Computed values

Q: What does r2SCAN give for TiVO4 (Pmc21) (on the lattice of NbVO4)?
A: The total magnetic moment per atom is 0.2 μB/atom.

Q: What does PBEsol give for As3Bi4Ga7 (R3m) (in the Al7As3Bi4 lattice)?
A: The density of states N(E) averaged over approximately EF ± 0.4 eV is 0.112 states/eV per atom.

Task: estimate the r2SCAN result for Mg3Sn5 (Pmmm).
Answer: formation energy per atom 0.0 eV atom⁻¹

Task: estimate the SevenNet-0 (machine-learned potential) result for Ta2SnSe4 (Imm2) (remark: without LO-TO splitting).
Answer: top zone-centre optical mode 235 cm-1

Q: What does PBEsol give for AsSbZn (P3m1)?
A: The atomic volume is 21 Å³ per atom.

Task: estimate the PET-OMat-S (machine-learned potential) result for CdNb2Ti (P42/mmc).
Answer: atomic volume 19 Å³ per atom

Task: estimate the PBEsol+DMFT result for K2CuAuCl6 (I4/mmm).
Answer: largest local d moment surviving at long times in the paramagnet 0.000 μB and instantaneous d-shell moment (maximum over sites) 0.249 μB

Task: estimate the MACE-MPA-0 (machine-learned potential) result for CGe8Si (R3m).
Answer: incompressibility 68 GPa

Task: estimate the r²SCAN+rVV10 result for Ge2S3Sn (P21/m).
Answer: d_avg (S site to first-shell neighbours) 2.553 Å

Q: What does PBEsol give for I6SnTl2 (Fm-3m) (remark: without LO-TO splitting)?
A: The top zone-centre optical mode is 167 cm-1.

Task: estimate the MACE-MPA-0 (machine-learned potential) result for LaNO2Zr (Pmma).
Answer: wavenumber of the lowest-lying optical phonon at the Brillouin zone centre (negative if imaginary) -229.4 cm-1

Task: estimate the PBEsol result for Cs2F5Mn (P4/mmm) ((001) biaxial strain, ε = +0.5%) (remark: not the ground state).
Answer: lattice parameter along the a axis 6.315 Å, lattice parameter c 4.263 Å, mass per unit volume 4.061 g/cc, ⟨dNN⟩ 2.208 Å, minimum first-shell distance around Mn 1.863 Å and distance from Mn to its farthest first-shell neighbor 1.863 Å
Experimentally, unstrained Cs2F5Mn (P4/mmm) has a = 6.42, c = 4.229 Å (298 K, X-ray diffraction).